Computed values

[r2SCAN+rVV10 with HSE06 band edges] hexagonal AlN(112̄0)/orthorhombic Na₂PtO₂(001) interface, lattice match 3: ΔEv (AlN relative to Na₂PtO₂) = -0.651 eV, ΔEc (AlN relative to Na₂PtO₂) = 1.80 eV